First-principles data

Sc$_{3}$Ir$_{2}$Ag (space group P4/mmm) | r²SCAN (remark: doubtful) | density of states within about 0.2 eV of the Fermi level 0.383 states/eV per atom
CaNiZnSi$_{2}$ (space group I$\bar{4}$m2) | MS2 (remark: doubtful: it includes the strain energy of another functional's geometry) | formation energy -0.3 eV per atom
tantala (Ta$_{2}$O$_{5}$) (space group Pmmn), +1.5% uniaxial strain along [010] | PET-OMAD-S (machine-learned potential) (remark: doubtful) | energy relative to the unstrained cell 2.334 meV/atom | uniaxial stress, positive in tension 3.666 GPa
RbNaTeBr$_{6}$ (space group P312) | GGA-PBEsol (remark: without LO-TO splitting) | highest zone-center phonon frequency 202 cm⁻¹
ZnVGe (space group P4/nmm) | optPBE-vdW | volume 15 Å³ per atom
InAl$_{2}$P$_{3}$ (space group P3m1), -0.5% biaxial strain in the (0001) plane | r²SCAN | lattice constant a 3.947 Å | lattice constant c 9.767 Å | density 3.297 g/cm³ | mean distance to the nearest neighbour 2.388 Å | shortest distance from Al to its first shell of neighbours 2.350 Å | longest distance from Al to its first shell of neighbours 2.400 Å
LaLuAg$_{2}$Cu$_{2}$Zn$_{6}$ (space group Imm2), -1.6% biaxial strain in the (010) plane | SevenNet-l3i5 (machine-learned potential) | volume 18 Å³ per atom
thallium(I) chloride (TlCl) (space group Cmcm) | DD-RSH-CAM | calculated band gap 3.5 eV [experiment: TlCl (CsCl structure, Pm-3m): band gap = 3.25 eV (4.2 K, indirect, X6+ to R6-)]